Simulation summary

amorphous InGaZnO4 of low density (5.53 g/cm³), Zn atom (bonded to 4 O; 4.00 Å from the defect) at an O vacancy (charge 0; the missing O was bonded to 2 In and 1 Ga; nearest metals Ga at 1.2 Å, In at 1.8 Å, In at 2.6 Å, Ga at 3.3 Å and Zn at 3.6 Å) by HSE06 on r2SCAN geometries (remark: such values missed their lab check; a learned potential made the glass) -> quadrupole coupling C_Q of ⁶⁷Zn 35.9 MHz